First-principles data

Within PBEsol, interstitial F next to interstitial F in diamond-cubic Ge (Fd-3m) (at the measured lattice, charge 0, C2h symmetry) (remark: the cell may be too small) is found to have a smallest bond length r(F–Ge) at the defect centre (64-site cell, one-point Brillouin-zone sampling) of 1.979 Å and a d(F–Ge) (2nd shortest bond at the defect, 64-site cell, 1 k-point) of 1.979 Å.